First-principles data

When hexagonal CdCN2 [P63/mmc] is calculated with DFT (r2SCAN), the r2SCAN high-frequency relative permittivity is 4.13.
We ran DFT (r2SCAN) on Li2AcAlS4 [Ama2] and found that its rigidity modulus is 29 GPa and its Young's modulus of elasticity is 75 GPa.
We ran r2SCAN+rVV10 on rhombohedral AlIrSr2 [R3m] and found that its largest principal plasma frequency is 3.59 eV.
When 4H-SiC [P63mc] is calculated with DFT (r2SCAN), the largest squared coupling factor of the longitudinal thickness mode is 0.0 %, the piezoelectric charge coefficient d33 along the direction of its maximum is 0.2 pC/N, the piezoelectric coefficient e33 along the direction of its maximum is 0.12 C/m2, the largest thin-film transverse piezoelectric coefficient e31,f is 0.05 C/m2, the maximum piezoelectric voltage constant g33 is 2.4 mV m/N and the highest thin-film figure of merit for energy harvesting (e31,f²/ε) is 0.0 GPa.
We ran r2SCAN with independent particles and HSE06's gap, at long wavelengths on CuSbTeSe [Cmc21] and found that its static birefringence Δn (IPA) is 0.207 and its static refractive index in the independent-particle approximation is 3.55.
When trigonal ordered MgHfTe2I0.5Br1.5 [P3m1] is calculated with r2SCAN+rVV10, the ΔHf is -1.27 eV atom⁻¹.
We ran r2SCANh on triclinic Ta4TlLi4Cs7O16 [P1] and found that its ε_inf is 2.88, its lowest optical phonon frequency ω_opt(Γ) is 19 cm^-1 and its highest zone-centre vibrational frequency including the LO shift is 889 cm^-1.
When orthorhombic CuTlCs2GeTe4 [P212121] (temperature: 300) is calculated with Boltzmann equation in PET-MAD, on a structure that the potential relaxed and DFT didn't, the coherence (tunnelling) conductivity normalised to total κL at 300 K (BTE, MLIP force constants) is 52.82 %, the Γ_4ph/Γ_total of heat-carrying modes (300 K, BTE, ML potential) is 12.1 %, the mean free path above which phonons carry half of the heat at 300 K (Boltzmann transport, machine-learned potential) is 8.4 nm, the lattice thermal conductivity along the a axis at 300 K from the Boltzmann transport equation with a machine learning interatomic potential is 0.17 W/(m·K), the MLIP-BTE κl ∥ b at 300 K is 0.23 W/(m·K) and the κL along c at 300 K (MLIP-BTE) is 0.19 W/(m·K).